- SiO2 (amorphous, Si-CH3 coverage 4.1 nm⁻²), C atom (in C4H8O; bonded to 3 H and C) of reacted butanal (turned into C5H11O (with CH3 from the slab, on Si)), θ = 0.69 nm⁻²: PBEsol ΔSCF on r2SCAN+rVV10 geometries (remark: not checked against measurements; one small patch, and a learned potential made the glass; other products may be lower) core-level C 1s binding-energy shift (relative to C bonded to 3 H and C in gaseous butanal) -1.09 eV